The (10-10) surface of MgCd2O3 (P-3m1, trigonal) (film thickness 5.6 Å) was studied in LDA, where its CBM depth below vacuum equals 5.32 eV.